Task: estimate the r²SCAN+rVV10 result for FeRh2Te4 in C2/m.
Answer: volumetric mass density 7.77 g cm⁻³, decomposition energy (negative if stable) 157 meV atom⁻¹, cohesive energy (E_coh) 4.05 eV per atom and electronic DOS g(EF) 0.46 per eV per atom

Task: estimate the r²SCAN result for Cu2CdSiTe2S2 in C2.
Answer: volumetric mass density 5.26 g cm⁻³, decomposition energy (negative if stable) 59 meV atom⁻¹ and cohesive energy (E_coh) 3.39 eV per atom

Q: What does r²SCAN give for orthorhombic MnAl₆?
A: The volumetric mass density is 3.40 g cm⁻³, the decomposition energy (negative if stable) is 16 meV atom⁻¹, the cohesive energy (E_coh) is 3.66 eV per atom and the electronic DOS g(EF) is 0.30 per eV per atom.
In experiments on it, the density is 3.27 g/cm³ (single crystal, contains slight Zn, Zn0.03Mn0.96Al6).

Task: estimate the r²SCAN result for HfTi₆Sn₄ in R-3m.
Answer: volumetric mass density 7.33 g cm⁻³, decomposition energy (negative if stable) 14 meV atom⁻¹, cohesive energy (E_coh) 4.71 eV per atom and electronic DOS g(EF) 0.60 per eV per atom

Task: estimate the r²SCAN result for RbGdO2 in R-3m.
Answer: volumetric mass density 6.44 g cm⁻³, decomposition energy (negative if stable) -113 meV atom⁻¹ and cohesive energy (E_coh) 5.48 eV per atom

Q: What does r²SCAN give for ordered PbIn₁.₈₇₅Al₀.₁₂₅O₅ in Cm?
A: The volumetric mass density is 7.11 g cm⁻³, the decomposition energy (negative if stable) is 56 meV atom⁻¹ and the cohesive energy (E_coh) is 4.24 eV per atom.

Task: estimate the r²SCAN result for Hg2Ni2SF6 in Fd-3m.
Answer: volumetric mass density 7.18 g cm⁻³, decomposition energy (negative if stable) -28 meV atom⁻¹ and cohesive energy (E_coh) 3.43 eV per atom

Task: estimate the r²SCAN result for CaAu₁₀Zn₂ in Fmmm.
Answer: volumetric mass density 14.90 g cm⁻³, decomposition energy (negative if stable) 22 meV atom⁻¹, cohesive energy (E_coh) 3.29 eV per atom and electronic DOS g(EF) 0.27 per eV per atom

Q: What does r²SCAN give for Cu₈Sn₃MoSe₄S₈ in Cm?
A: The volumetric mass density is 5.14 g cm⁻³, the decomposition energy (negative if stable) is 85 meV atom⁻¹ and the cohesive energy (E_coh) is 3.71 eV per atom.

Q: What does r²SCAN give for BeCdGe₂Sb₄ in I-4?
A: The volumetric mass density is 5.51 g cm⁻³, the decomposition energy (negative if stable) is 49 meV atom⁻¹ and the cohesive energy (E_coh) is 2.83 eV per atom.

Task: estimate the r²SCAN result for CaPtCuZn₄ in Cmmm.
Answer: volumetric mass density 8.11 g cm⁻³, decomposition energy (negative if stable) 23 meV atom⁻¹, cohesive energy (E_coh) 2.93 eV per atom and electronic DOS g(EF) 0.28 per eV per atom

Task: estimate the r²SCAN result for Mn₅Ge in Cmmm.
Answer: volumetric mass density 6.90 g cm⁻³, decomposition energy (negative if stable) 23 meV atom⁻¹, cohesive energy (E_coh) 3.42 eV per atom and electronic DOS g(EF) 0.66 per eV per atom

Task: estimate the vdW-DF-cx result for Sn2P2S6 in R-3.
Answer: volumetric mass density 3.45 g cm⁻³ and decomposition energy (negative if stable) 57 meV atom⁻¹
In the lab, Sn2P2S6 (monoclinic, second modification) shows a density of 3.56 g/cm³.

Task: estimate the r²SCAN result for fcc Zr.
Answer: volumetric mass density 6.49 g cm⁻³, cohesive energy (E_coh) 5.62 eV per atom and electronic DOS g(EF) 1.431 per eV per atom
In the lab, Zr (hcp, P63/mmc) shows a density of 6.51 g/cm³ (293 K). In the lab, Zr (α, A3, P63/mmc) shows a cohesive energy of 145.5 kcal/mol (heat of sublimation at 298 K).

Q: What does r²SCAN give for Y₂O₂(O₂) in C2/m?
A: The volumetric mass density is 5.20 g cm⁻³, the decomposition energy (negative if stable) is 1 meV atom⁻¹ and the cohesive energy (E_coh) is 6.50 eV per atom.

Task: estimate the r²SCAN result for La₇PdNb₂₄O₇₂ in P1.
Answer: volumetric mass density 5.07 g cm⁻³, decomposition energy (negative if stable) 34 meV atom⁻¹ and cohesive energy (E_coh) 6.77 eV per atom

Q: What does r²SCAN give for beta-Y₅Mg₂₄?
A: The volumetric mass density is 2.39 g cm⁻³, the decomposition energy (negative if stable) is 10 meV atom⁻¹, the cohesive energy (E_coh) is 2.19 eV per atom and the electronic DOS g(EF) is 0.62 per eV per atom.

Task: estimate the r²SCAN+rVV10 result for Ag₃AsTe₂S₂ in C2.
Answer: volumetric mass density 5.99 g cm⁻³, decomposition energy (negative if stable) 70 meV atom⁻¹ and cohesive energy (E_coh) 3.00 eV per atom

Task: estimate the r²SCAN+rVV10 result for KAg₃Te₂ in C2/m.
Answer: volumetric mass density 6.32 g cm⁻³, decomposition energy (negative if stable) -4 meV atom⁻¹ and cohesive energy (E_coh) 3.01 eV per atom

Q: What does r²SCAN+U give for ZrWO4 in I41/amd?
A: The volumetric mass density is 8.87 g cm⁻³ and the decomposition energy (negative if stable) is 42 meV atom⁻¹.

Q: What does r²SCAN+rVV10 give for Sr₃Ga₂O₆ in R-3?
A: The volumetric mass density is 4.68 g cm⁻³, the decomposition energy (negative if stable) is 57 meV atom⁻¹ and the cohesive energy (E_coh) is 5.27 eV per atom.

Q: What does r²SCAN give for Hf₃InC₂ MAX phase?
A: The volumetric mass density is 11.74 g cm⁻³, the decomposition energy (negative if stable) is -9 meV atom⁻¹, the cohesive energy (E_coh) is 7.05 eV per atom and the electronic DOS g(EF) is 0.23 per eV per atom.

Q: What does r²SCAN give for ZrNbCu in P4/nmm?
A: The volumetric mass density is 7.83 g cm⁻³, the decomposition energy (negative if stable) is 34 meV atom⁻¹, the cohesive energy (E_coh) is 5.41 eV per atom and the electronic DOS g(EF) is 0.84 per eV per atom.

Task: estimate the r²SCAN result for Mg₂ZnSeS₂ in Cmc2₁.
Answer: volumetric mass density 3.13 g cm⁻³, decomposition energy (negative if stable) 36 meV atom⁻¹ and cohesive energy (E_coh) 3.59 eV per atom